{"formula": "Pnma NiGe(101) on Pnma BaSi2O5(100)", "xc": "r²SCAN+rVV10 with HSE06 band edges", "remark": "this method failed a lab check: a barrier's change between two metals on one substrate", "n-SBH [eV]": 3.23, "p-SBH [eV]": 3.45}
{"formula": "Fm-3m Ag(110)/Fm-3m GeTe(110) interface, lattice match 4", "xc": "r²SCAN+rVV10 with HSE06 band edges", "remark": "this method failed a lab check: a barrier's change between two metals on one substrate", "n-SBH [eV]": 0.311, "p-SBH [eV]": -0.0290}
{"formula": "ZrSi on Si(001)", "xc": "r²SCAN with HSE06 band edges", "remark": "this method failed a lab check: a barrier's change on adding atoms", "n-SBH [eV]": 0.437, "p-SBH [eV]": 0.682}
{"formula": "P4/mmm FePt(001)/Fd-3m Ge(100) interface", "xc": "r²SCAN+rVV10 with HSE06 band edges", "remark": "this method failed a lab check: a barrier's change between two metals on one substrate", "n-SBH [eV]": 0.581, "p-SBH [eV]": 0.0902}
{"formula": "monolayer HfSe2 on NbC(100)", "xc": "r²SCAN+rVV10 with HSE06 band edges", "remark": "this method failed a lab check: a barrier's change between two contacts, against spectra", "n-SBH [eV]": 0.199, "p-SBH [eV]": 0.937}
{"formula": "Tl on InP(110)", "xc": "r²SCAN with HSE06 band edges", "remark": "this method failed a lab check: a barrier's change between two contacts on one III–V crystal; this method failed a lab check: a barrier's change between two nitrides or other such compounds on Si or Ge", "n-SBH [eV]": 0.373, "p-SBH [eV]": 0.964}
{"formula": "NiTe2/SnSe2 monolayer", "xc": "r²SCAN+rVV10 with HSE06 band edges", "remark": "this method failed a lab check: a barrier's change between two contacts, against spectra", "n-SBH [eV]": 0.142, "p-SBH [eV]": 1.29}
{"formula": "Fm-3m TiN(100) on Immm Rb2PtS2(011)", "xc": "r²SCAN+rVV10 with HSE06 band edges", "remark": "this method failed a lab check: a barrier's change between two metals on one substrate", "n-SBH [eV]": 0.592, "p-SBH [eV]": 1.82}
{"formula": "Fe3Si contact on CdZnTe2(001)", "xc": "r²SCAN with HSE06 band edges", "remark": "this method failed a lab check: a barrier's change between two contacts on one III–V crystal; this method failed a lab check: a barrier's change between two nitrides or other such compounds on Si or Ge", "n-SBH [eV]": 0.497, "p-SBH [eV]": 0.979}
{"formula": "Fm-3m TaC(100)/Fm-3m Rb2O(100) interface", "xc": "r²SCAN+rVV10 with HSE06 band edges", "remark": "this method failed a lab check: a barrier's change between two metals on one substrate", "n-SBH [eV]": 2.11, "p-SBH [eV]": 0.639}
{"formula": "Cmcm ScSi(111)/F-43m LuNiSb(110) interface", "xc": "r²SCAN+rVV10 with HSE06 band edges", "remark": "this method failed a lab check: a barrier's change between two metals on one substrate", "n-SBH [eV]": 0.225, "p-SBH [eV]": 0.119}
{"formula": "Sc3Si5 contact on GaP(110)", "xc": "r²SCAN with HSE06 band edges", "remark": "this method failed a lab check: a barrier's change between two contacts on one III–V crystal; this method failed a lab check: a barrier's change between two nitrides or other such compounds on Si or Ge", "n-SBH [eV]": 0.985, "p-SBH [eV]": 1.25}
{"formula": "Pm-3m YMg(100)/Pm-3m BaSnO3(100) interface", "xc": "r²SCAN+rVV10 with HSE06 band edges", "remark": "this method failed a lab check: a barrier's change between two metals on one substrate", "n-SBH [eV]": -0.570, "p-SBH [eV]": 3.15}
{"formula": "Fm-3m Cu(100) on Fd-3m Si(100), fit 3", "xc": "r²SCAN+rVV10 with HSE06 band edges", "remark": "this method failed a lab check: a barrier's change between two metals on one substrate", "n-SBH [eV]": 0.598, "p-SBH [eV]": 0.518, "experiment": "Cu on Si: Schottky barrier for electrons = 0.69 eV (single crystal, (100) face, 290 K, collector diode of spin-valve transistor), Schottky barrier for holes = 0.46 eV ((111) face, p-type, substrate heated during deposition, I-V)"}
{"formula": "Fm-3m Co(100)/P63mc AlN(10-10) interface", "xc": "r²SCAN+rVV10 with HSE06 band edges", "remark": "this method failed a lab check: a barrier's change between two metals on one substrate", "n-SBH [eV]": 2.91, "p-SBH [eV]": 2.74}
{"formula": "Ca(111)/LiF(001) (rock salt structure) stack", "xc": "r²SCAN+rVV10 with HSE06 band edges", "n-SBH [eV]": 3.94}